DFT results

Calculations on Hg3Cd5As4Br4 [P2/m] with r2SCAN+rVV10 yield an electrons' distance to the next band at their edge of 0.72 eV, a holes' least distance to the next band, among the states near their edge of 0.22 eV, a hole mass in the lightest direction of 0.18 mₑ, a hole mass in the heaviest direction of 1.87 mₑ, a distance from the holes' edge to the other spin's of 0.00 eV and a holes' distance to the next band at their edge of 0.99 eV.
Calculations on AlAgTlOF₅ [#74] with r2SCAN+rVV10 yield an electrons' distance to the next band at their edge of 3.02 eV, a holes' least distance to the next band, among the states near their edge of 0.25 eV, a hole mass in the lightest direction of 2.01 mₑ, a hole mass in the heaviest direction of 9.21 mₑ, a distance from the holes' edge to the other spin's of 0.00 eV and a holes' distance to the next band at their edge of 0.44 eV.
With r2SCAN meta-GGA, we obtain for radium dibromide (RaBr₂) [#225] an electrons' distance to the next band at their edge of 1.23 eV, a holes' least distance to the next band, among the states near their edge of 0.10 eV, a hole mass in the lightest direction of 1.29 mₑ, a hole mass in the heaviest direction of 1.29 mₑ, a distance from the holes' edge to the other spin's of 0.00 eV and a holes' distance to the next band at their edge of 0.27 eV.
With r2SCAN meta-GGA, we obtain for SnTe3O8 [Ia-3] an electrons' distance to the next band at their edge of 0.45 eV, a holes' least distance to the next band, among the states near their edge of 0.00 eV, a hole mass in the lightest direction of 12.09 mₑ, a hole mass in the heaviest direction of 12.09 mₑ, a distance from the holes' edge to the other spin's of 0.00 eV and a holes' distance to the next band at their edge of 0.00 eV.